MS-B86bl run on Hg4SrBiAs (space group R3m, No. 160), (1+1) SL finished: density of states N(E) averaged over approximately EF ± 0.4 eV = 0.336 states/eV per atom
r²SCAN run on Ru2Al3 (space group I4/mmm, No. 139) finished: density of states N(E) averaged over approximately EF ± 0.4 eV = 0.287 states/eV per atom
vdW-DF3-opt1 run on Cu6InSn (space group P4/nmm), 2 + 2 superlattice finished: density of states N(E) averaged over approximately EF ± 0.4 eV = 0.256 states/eV per atom
HSE06 run on Nb2Mo2C3 (space group R3m), 4 + 4 superlattice finished: density of states N(E) averaged over approximately EF ± 0.4 eV = 0.292 states/eV per atom
r²SCAN run on DyH3 (space group P63/mmc) finished: density of states N(E) averaged over approximately EF ± 0.4 eV = 0.922 states/eV per atom, spin polarization near EF = -95.33 %, maximum local spin moment = 4.800 μB
WC run on LaCoSi3 (space group I4mm) finished: density of states N(E) averaged over approximately EF ± 0.4 eV = 0.372 states/eV per atom
HSE06 run on Cu6TiIn (space group Pmm2, No. 25), (1+1) SL finished: density of states N(E) averaged over approximately EF ± 0.4 eV = 0.337 states/eV per atom
PBEsol run on TaNbCr3Co (space group P2/c, No. 13), (2+2) SL finished: density of states N(E) averaged over approximately EF ± 0.4 eV = 1.323 states/eV per atom, spin polarization near EF = -0.42 %, maximum local spin moment = 0.318 μB
HSE06 run on Co2CuAl2 (space group I4mm, No. 107) finished: density of states N(E) averaged over approximately EF ± 0.4 eV = 0.248 states/eV per atom
rVV10 run on Sc8FeRuCo2 (space group P21212, No. 18), (2+2) SL finished: density of states N(E) averaged over approximately EF ± 0.4 eV = 1.096 states/eV per atom
revTPSS run on Sr2Pd4ZnGe3 (space group P-4m2, No. 115) finished: density of states N(E) averaged over approximately EF ± 0.4 eV = 0.523 states/eV per atom
PBEsol run on MgHf2C (space group R-3m) finished: density of states N(E) averaged over approximately EF ± 0.4 eV = 0.452 states/eV per atom
HSE06 run on Sc2RuLi (space group Fm-3m, No. 225) finished: density of states N(E) averaged over approximately EF ± 0.4 eV = 0.548 states/eV per atom
r²SCAN+rVV10 run on Ti3Sn (space group Pm-3n, No. 223) finished: density of states N(E) averaged over approximately EF ± 0.4 eV = 1.420 states/eV per atom
vdW-DF-cx run on VCoIrSi3 (space group R3m, No. 160), (1+1) SL finished: density of states N(E) averaged over approximately EF ± 0.4 eV = 0.591 states/eV per atom
PBEsol run on Nb2V2Pt (space group P2/m), 1 + 1 superlattice finished: density of states N(E) averaged over approximately EF ± 0.4 eV = 1.147 states/eV per atom
TASK run on NiSnBiSb (space group Pm), 1 + 1 superlattice finished: density of states N(E) averaged over approximately EF ± 0.4 eV = 0.536 states/eV per atom
optB88-vdW run on 1T-PdTe2 finished: density of states N(E) averaged over approximately EF ± 0.4 eV = 0.514 states/eV per atom, arithmetic mean of the Voigt and Reuss shear moduli = 22.20 GPa, Hill-averaged Young's modulus = 58.20 GPa, single-crystal elastic constant C11 = 110.5 GPa, single-crystal elastic constant C12 = 40.07 GPa, single-crystal elastic constant C13 = 33.44 GPa
PBEsol run on Ni2CuAuSn8 (space group P4/mmm), 2 + 2 superlattice (remark: doubtful: the k-mesh, or the interpolation on it, may be too coarse) finished: density of states N(E) averaged over approximately EF ± 0.4 eV = 0.451 states/eV per atom
r²SCAN+rVV10 run on BaSrCuO3 (space group Pmmm), 1 + 1 superlattice finished: density of states N(E) averaged over approximately EF ± 0.4 eV = 0.129 states/eV per atom, spin polarization near EF = 15.60 %
HSE06 run on Ta6AgAu (space group P4/mmm, No. 123), (1+1) SL finished: density of states N(E) averaged over approximately EF ± 0.4 eV = 0.709 states/eV per atom
r²SCAN run on TaMoN (space group P4/nmm, No. 129) finished: density of states N(E) averaged over approximately EF ± 0.4 eV = 0.268 states/eV per atom
r²SCAN+rVV10 run on ScZrN2 (space group P4/mmm, No. 123) finished: density of states N(E) averaged over approximately EF ± 0.4 eV = 0.219 states/eV per atom
MS2 run on CVMo (space group P3m1, No. 156), (1+1) SL finished: density of states N(E) averaged over approximately EF ± 0.4 eV = 0.488 states/eV per atom
PBEsol run on ZnGeP2 (space group R3m) finished: density of states N(E) averaged over approximately EF ± 0.4 eV = 0.145 states/eV per atom
HSE06 run on LaSc3P4 (space group Cmmm, No. 65) finished: density of states N(E) averaged over approximately EF ± 0.4 eV = 0.076 states/eV per atom
LDA run on BaCuAs (space group Cmcm, No. 63) finished: density of states N(E) averaged over approximately EF ± 0.4 eV = 0.071 states/eV per atom
r²SCAN run on SrCu3Si (space group P4/nmm, No. 129) finished: density of states N(E) averaged over approximately EF ± 0.4 eV = 0.420 states/eV per atom
BLYP run on L12 TaCo3 (space group Pm-3m) finished: density of states N(E) averaged over approximately EF ± 0.4 eV = 1.002 states/eV per atom
r²SCAN run on Ti4GeBCP (space group P-6m2, No. 187), (2+2) SL finished: density of states N(E) averaged over approximately EF ± 0.4 eV = 0.424 states/eV per atom
r²SCAN run on Ca2Pd2Al2SiGe (space group Pm), 2 + 2 superlattice finished: density of states N(E) averaged over approximately EF ± 0.4 eV = 0.417 states/eV per atom
r²SCAN run on Au2Al (space group Pnma) finished: density of states N(E) averaged over approximately EF ± 0.4 eV = 0.196 states/eV per atom